First-principles data

- Ta2Ru5As(100) surface [Pbam], thickness t = 8.1 Å: r²SCAN+D3(BJ)-ATM electronic density of states near the Fermi level (within about 0.2 eV) 0.759 states/eV per atom
- Y3AlSe2 [Immm]: LDA electronic density of states near the Fermi level (within about 0.2 eV) 0.247 states/eV per atom
- NiSi2 [Fm-3m]: r2SCAN electronic density of states near the Fermi level (within about 0.4 eV) 0.278 states/eV per atom
- Ti3MnPd4 [P4/mmm]: PBEsol formation energy from the elements -0.54 eV/atom
- MnZnGa2 [P4/mmm], Fe substituting for Mn, 1 in 8: PBEsol lattice parameter along the a axis 3.850 Å, lattice parameter c 3.729 Å, doped-site bond distance d_avg, averaged over the 12 nearest neighbours 2.681 Å, relative variation of the volume per atom -0.432 %
- Au8ZnAl2(001) surface [P-1], thickness t = 19.8 Å: SOGGA (remark: doubtful: the cells may differ in a second way, such as a distortion that only some of them made, so their differences needn't come from the stated change) electronic density of states near the Fermi level (within about 0.2 eV) 0.311 states/eV per atom
- Ge2STe [Pmc21], sheet, 2 layers: HISS theoretical lowest direct band-gap energy E_dir 1.408 eV
- HfZr4Se10 [C2/m], neutral Se vacancy (site 3 of 5), 30-atom cell, from the pure elements: BEEF-vdW formation energy E_f 2.89 eV
- NaRhS2 [P-3m1]: WC theoretical lowest direct band-gap energy E_dir 0.989 eV
- CaNiPN, (100) film, roughly 7 angstroms thick, using the ordered phase's crystallographic axes, outermost calcium atoms replaced by lead: WC electronic density of states near the Fermi level (within about 0.2 eV) 0.422 states/eV per atom
- ZrS2, sheet: PBEsol electron affinity 5.34 eV
- HfZrC [P3m1]: SevenNet-l3i5 (machine-learned potential) isotropic shear modulus μ (Hill approximation) 52.37 GPa, Hill Young's modulus EH 136.8 GPa, elastic stiffness constant C11 240.4 GPa, elastic stiffness constant C12 87.75 GPa, elastic stiffness constant C13 58.81 GPa, elastic stiffness constant C33 184.8 GPa
- Pb2TiSnO6 [P4/mmm]: GAM elastic stiffness constant C44 87.46 GPa, frequency of the highest optical mode at Γ in the computed cell 708.2 1/cm, Poisson's ratio (Voigt–Reuss–Hill average) 0.273, longitudinal acoustic velocity (polycrystalline average) 5.533 km s⁻¹, isotropic aggregate VS 3.092 km s⁻¹, θD from elastic constants 430.1 K
- GdCuGa3(100) surface [I4mm], thickness t = 8.2 Å: PBEsol mean nearest-neighbour distance 2.543 Å, slab thickness between the outermost nuclei 6.450 Å, shortest nearest-neighbor distance 2.331 Å
- K3ScCl6 [R-3], Pb atom occupying a Sc lattice site, 1/4 substitution: TM total spin magnetic moment of the cell 1 μ_B, maximum local spin moment 0.247 μ_B
- Ca2Ir3PdGe4 [P-4m2], neutral B interstitial, 30-atom cell, from the pure elements: r2SCAN formation energy E_f 1.31 eV
- Mg5Zr4 [I4/mmm], (110) surface, 13.9 Å film: EAM (force field) E_surf 1.82 J/m^2
- TiMo4S8Se2, W substituting for Mo (site 2 of 4) in a sheet, 1 in 8: HSEsol theoretical maximum gap around the Fermi energy 1.115 eV, theoretical E_LUMO − E_HOMO 0.344 eV
- ZrIrGe [Pnma]: PBEsol electronic density of states near the Fermi level (within about 0.4 eV) 0.545 states/eV per atom, isotropic shear modulus μ (Hill approximation) 98.27 GPa, Hill Young's modulus EH 254.0 GPa, Poisson's ratio (Voigt–Reuss–Hill average) 0.292, longitudinal acoustic velocity (polycrystalline average) 5.292 km s⁻¹, isotropic aggregate VS 2.866 km s⁻¹
- Rb3HCl2, (11-20) film, about 9 Å thick ({110} on the underlying cubic axes), with K for the outermost Rb: HSE06 theoretical lowest direct band-gap energy E_dir 3.639 eV
- MgZn3S4 [P3m1], Br atom occupying a S lattice site (site 7 of 8), 1/24 substitution: HLE16 (remark: doubtful: the moment doesn't fit the electron count, so bands are partly filled on this k-mesh) total spin magnetic moment of the cell 0.751 μ_B, maximum local spin moment 0.034 μ_B
- HfVO4, (001) film, ~10 Å slab cut parallel to {110} of the tetragonal parent structure, with S occupying the outermost O sites: mBEEF electronic density of states near the Fermi level (within about 0.2 eV) 0.147 states/eV per atom, spin polarization ratio near the Fermi energy 73.13 %, maximum local spin moment 1.692 μ_B
- Ni2SiO4 spinel, Sn atom occupying a Ni lattice site, 1/8 substitution: PBEsol+SOC (remark: doubtful: the moment doesn't fit the electron count, so bands are partly filled on this k-mesh) total spin magnetic moment of the cell 13.55 μ_B, maximum local spin moment 1.543 μ_B, largest single-atom μ_orb (magnitude) 0.155 μ_B
- NaBaIrH6 [F-43m], Ru atom occupying an Ir lattice site, 1/4 substitution: MS0 (remark: doubtful: it includes the strain energy of another functional's geometry) energy of substitution 2.45 eV
- Rh2ZnGe [P4/mmm], (110) surface, 4.2 Å film: LDA (remark: doubtful: it includes the strain energy of another functional's geometry) E_surf 1.75 J/m^2
- HCdOF(010) surface [Pmn21], thickness t = 11.0 Å: vdW-DF3-opt2 ionization energy 7.16 eV
- InAl3PAs3 [P3m1], (11-20) surface, 4.0 Å film: HISS theoretical lowest direct band-gap energy E_dir 3.072 eV
- Sc2ZnO4 spinel, Cu atom occupying a Zn lattice site, 1/4 substitution: r²SCAN+D3(BJ)-ATM energy of substitution 2.77 eV
- K2SrNiN6O12 [Fm-3], neutral Sr antisite on the K site, 44 atoms per supercell: r2SCAN maximum local spin moment 1.470 μ_B
- Hf5Si3 [P63/mcm], vanadium atom occupying a Si lattice site, 1/12 substitution: r2SCAN lattice parameter along the a axis 7.868 Å, lattice parameter c 5.516 Å, doped-site bond distance d_avg, averaged over the 11 nearest neighbours 2.849 Å, relative variation of the volume per atom 0.765 %
- VCrFe10Pd4 [Cmmm]: vdW-DF2 (remark: doubtful) magnetization M 1.23 μB/atom
- Ga4SeS3Te2 [Cm]: PBEsol isotropic aggregate VS 2.042 km s⁻¹, θD from elastic constants 227.3 K